According to LAK, CrHfNO (R3m) (remark: doubtful: it includes the strain energy of another functional's geometry) has a formation energy from the elements of -1.53 eV per atom.
According to PBEsol, 3C-CSi (F-43m) (remark: doubtful: it includes the strain energy of another functional's geometry) has a formation energy from the elements of -0.27 eV per atom. In the lab, it shows a formation enthalpy of -65.3 kJ/mol (cubic, beta, 298.15 K).